| Crystal | Space group | Theory | net spin moment [μB/atom] |
|---|---|---|---|
| CaZnSn2 | Cmcm | r2SCAN meta-GGA | 0.00 |